ferroelectric orthorhombic hafnium(IV) oxide, (F_O–V_O) defect complex, charge 0, spin 1/2, on the O site with 3 Hf at a mean 2.10 Å and the O site with 4 Hf at a mean 2.18 Å, about C1 symmetry, nucleus: Hf with 7 O at 2.04 to 2.27 Å, 3.49 Å from the atom with the most spin | DD-PBE0 on HSE06 geometries (remark: hardly checked against measurements for such a metal; the electron may be partly the host's own; the orbital term is left out, and may be large; the isotropic part lacks core polarization) | isotropic component of the ¹⁷⁷Hf hyperfine tensor 9.57 MHz | ¹⁷⁷Hf dipolar HFC A_dip (A∥ = A_iso + 2A_dip) 0.41 MHz